[HSE06 hybrid DFT] rhombohedral Mg4SSe3 (space group R3m): formation energy = -1.4 eV/atom
[r2SCAN meta-GGA] BaAu3Cd2 (space group Pnma), (211) surface: surface energy = 0.7 J/m2
[r²SCAN+rVV10] tetragonal MgSnTe4Tl2 (space group I-42m): bulk modulus = 26 GPa
[r²SCAN with independent particles and HSE06's gap, where absorption reaches 1 per μm] orthorhombic O3SrTi (space group Amm2) (remark: by direct transitions alone, 0.49 eV above the indirect gap): photon energy at which absorption reaches 1 per μm = 3.92 eV
[r2SCAN meta-GGA] monoclinic Ba6Ga2O (space group P2_1/c): volume = 39 Å³/atom
[r²SCAN+rVV10] InSbTe3 (space group R3m): density = 6.37 g/cm³, energy above competing phases = 18 meV/atom, cohesive energy = 2.83 eV/atom
[r²SCAN+rVV10] monoclinic Cu2Te3 (space group C2/m): formation energy = 0.0 eV/atom
[r²SCAN, with independent particles] cubic Laves phase Rh2Sr: film's extinction coefficient k at 365 nm = 2.43, film's refractive index n at 365 nm = 1.85